Simulation summary

Compound & Space group & Functional & Calculated band gap E$_g$ [eV] \\
\hline
ScCu2GaO4 & P-3m1 & r2SCAN0 & 3.55 \\